| Compound | Symmetry | System | Method | Calculated band gap [eV] | observed |
|---|---|---|---|---|---|
| triclinic Ag1 Cu3 S4 Se2 Sn2 | No. 1 | - | HSE06 | 0.66 | - |
| (110)-oriented tetragonal Au1 Fe1 Pd2 surface | No. 123 | 5.9 Å slab | PBEsol | 0.00 | - |
| Y4GaScN6 | C2/m | - | HSE06 | 1.56 | - |
| (100)-oriented orthorhombic Ge1 Pd4 surface | No. 65 | 6.0 Å slab | HSE06 | 0.00 | - |
| TiPt5 | - | (100) film, about 10 Å thick | HISS | 0.00 | - |
| VPd | P4/nmm | (001) surface, 5.9 Å film | HISS | 0.00 | - |
| (001)-oriented orthorhombic Al4 Cr1 Hf1 surface | No. 51 | 6.6 Å slab | PBEsol | 0.00 | - |
| Cu2HgSnSe4 | Amm2 | - | HSE06 | 0.00 | Cu2HgSnSe4 (stannite, I-42m): band gap 0.17 eV (300 K, direct) |